First-principles data

scheelite-type yttrium orthovanadate, Hf_V, 1 of 4 replaced by r2SCAN → lattice parameter a 5.117 angstrom, c-axis lattice parameter 11.11 angstrom, avg. dopant–NN distance (4 neighbors) 1.966 angstrom, volumetric strain based on volume per atom 2.741 %
rock-salt cadmium oxide, As_O, 6.25% As doping by r2SCAN → lattice parameter a 4.775 angstrom, avg. dopant–NN distance (6 neighbors) 2.564 angstrom, volumetric strain based on volume per atom 4.462 %
Pd5 Ti3 (P4/mmm, tetragonal), In_Ti (next to 9 Pd and 5 Ti), 8.33% In doping by r2SCAN → lattice parameter a 3.273 angstrom, c-axis lattice parameter 11.54 angstrom, avg. dopant–NN distance (14 neighbors) 2.975 angstrom, volumetric strain based on volume per atom 0.679 %
ZrSe3 (zirconium triselenide) (P21/m, monoclinic), Zn_Se (site 2 of 3), 1 of 24 replaced by r2SCAN+rVV10 → lattice parameter a 5.299 angstrom, unit cell dimension b 3.769 angstrom, c-axis lattice parameter 9.462 angstrom, volumetric strain based on volume per atom -2.339 %
Rb5CoTeO2 (P4/mmm) by r2SCAN → lattice parameter a 5.682 angstrom, c-axis lattice parameter 9.176 angstrom
chalcopyrite magnesium silicon arsenide, Na_Mg, 1 of 10 replaced by r2SCAN → lattice parameter a 5.983 angstrom, c-axis lattice parameter 10.52 angstrom, avg. dopant–NN distance (4 neighbors) 2.745 angstrom, volumetric strain based on volume per atom 0.620 %
Ge1 La3 N1 (P4/mbm, tetragonal) by r2SCAN → lattice parameter a 7.022 angstrom, c-axis lattice parameter 5.143 angstrom, theoretical density 6.593 g/cm3, average nearest-neighbor distance ⟨dNN⟩ 2.683 angstrom, closest atom–atom distance 2.532 angstrom
PtS2 (platinum disulfide) (R-3m, rhombohedral) by HSE06+D3 → lattice parameter a 3.523 angstrom, c-axis lattice parameter 32.27 angstrom, theoretical density 7.447 g/cm3, average nearest-neighbor distance ⟨dNN⟩ 2.369 angstrom, average spacing between neighboring layers 5.378 angstrom; vs experimental value: PtS2 (hexagonal, P-3m1): density 7.66 g/cm³ (powder)
MgScPd4Ga2 (P4/mmm), Co substituting for Pd, 1 in 16 by r2SCAN → lattice parameter a 4.455 angstrom, c-axis lattice parameter 6.173 angstrom, avg. dopant–NN distance (14 neighbors) 2.866 angstrom, volumetric strain based on volume per atom -0.727 %
Al2 Co1 Ni1 (P4/mmm, tetragonal) by PBEsol → lattice parameter a 2.857 angstrom, c-axis lattice parameter 5.653 angstrom, theoretical density 6.177 g/cm3, average nearest-neighbor distance ⟨dNN⟩ 2.458 angstrom, average distance from Co to its 12 nearest neighbors 2.581 angstrom
MgO (magnesium oxide) (Fm-3m, cubic), Na_Mg, 1 of 16 replaced by r2SCAN → lattice parameter a 4.217 angstrom, avg. dopant–NN distance (6 neighbors) 2.210 angstrom, volumetric strain based on volume per atom 1.597 %
Cl1 Cs1 O3 (R3m, rhombohedral), Se_Cl, 1 of 7 replaced by r2SCAN → lattice parameter a 6.433 angstrom, c-axis lattice parameter 8.201 angstrom, avg. dopant–NN distance (3 neighbors) 1.669 angstrom, volumetric strain based on volume per atom 0.878 %
In2 N1 P1 (P3m1, trigonal) by r2SCAN → lattice parameter a 3.846 angstrom, c-axis lattice parameter 25.41 angstrom
CaTeO4 (calcium tellurate) (Pbcn, orthorhombic), S_O (next to 2 Te), 1 of 32 replaced by HSE06 → lattice parameter a 5.278 angstrom, unit cell dimension b 12.79 angstrom, c-axis lattice parameter 5.027 angstrom, avg. dopant–NN distance (2 neighbors) 2.378 angstrom, volumetric strain based on volume per atom 1.970 %
Ta2O5 (tantalum pentoxide) (Pbam, orthorhombic), W_Ta, 25% W doping by r2SCAN → lattice parameter a 5.638 angstrom, unit cell dimension b 11.98 angstrom, c-axis lattice parameter 3.567 angstrom, avg. dopant–NN distance (5 neighbors) 1.897 angstrom, volumetric strain based on volume per atom -0.437 %
Ru3 Sc2 Si3 Ti1 (Amm2, orthorhombic) by r2SCAN → lattice parameter a 3.381 angstrom, unit cell dimension b 11.68 angstrom, c-axis lattice parameter 6.793 angstrom, theoretical density 6.501 g/cm3, average nearest-neighbor distance ⟨dNN⟩ 2.514 angstrom, closest atom–atom distance 2.380 angstrom
MgTi4N5 (Immm) by r2SCAN → lattice parameter a 3.001 angstrom, unit cell dimension b 4.225 angstrom, c-axis lattice parameter 15.02 angstrom
Ir2 Ru3 (P-6m2, hexagonal), Mn_Ir (site 2 of 2), 25% Mn doping by r2SCAN → lattice parameter a 2.698 angstrom, c-axis lattice parameter 21.33 angstrom, avg. dopant–NN distance (12 neighbors) 2.606 angstrom, volumetric strain based on volume per atom -2.444 %
La2Ni2O5 (P42/m) by HSE06 → lattice parameter a 6.614 angstrom, c-axis lattice parameter 5.375 angstrom, theoretical density 6.713 g/cm3, average nearest-neighbor distance ⟨dNN⟩ 2.047 angstrom, closest atom–atom distance 1.897 angstrom
Al1 O6 Sc2 Y1 (R3, rhombohedral) by r2SCAN → lattice parameter a 5.304 angstrom, c-axis lattice parameter 14.15 angstrom
Ca3 Fe1 N3 (Cmcm, orthorhombic) by r2SCAN → lattice parameter a 8.560 angstrom, unit cell dimension b 9.966 angstrom, c-axis lattice parameter 4.991 angstrom, theoretical density 3.402 g/cm3, average nearest-neighbor distance ⟨dNN⟩ 2.047 angstrom, closest atom–atom distance 1.800 angstrom
Bi1 C2 Ge1 Ti4 (P-6m2, hexagonal) by r2SCAN → lattice parameter a 3.188 angstrom, c-axis lattice parameter 13.29 angstrom, theoretical density 7.052 g/cm3, average nearest-neighbor distance ⟨dNN⟩ 2.326 angstrom, closest atom–atom distance 2.128 angstrom
Al6 Ni1 Ru3 (Amm2, orthorhombic) by r2SCAN → lattice parameter a 4.316 angstrom, unit cell dimension b 4.317 angstrom, c-axis lattice parameter 14.30 angstrom
MnN4H8Cl2 (bis(hydrazine)manganese(II) chloride) (C2/m, monoclinic) by HSE06 → lattice parameter a 9.117 angstrom, unit cell dimension b 8.284 angstrom, c-axis lattice parameter 4.307 angstrom